{"compound": "tetragonal Pt5AlSi", "space_group": "P4/mmm, #123", "system": "substitutional cadmium on the aluminum site (Cd_Al), 1-in-4 replacement", "method": "BLYP", "remark": "doubtful: it includes the strain energy of another functional's geometry", "substitution energy [eV]": 1.95}
{"compound": "monoclinic ordered Hf0.75Ti0.25O2", "space_group": "Pm, #6", "system": "substitutional niobium on the hafnium site (Nb_Hf) (site 3 of 3), 1-in-12 replacement", "method": "HSE06", "remark": "doubtful: two programs disagree under PBEsol", "substitution energy [eV]": 2.73}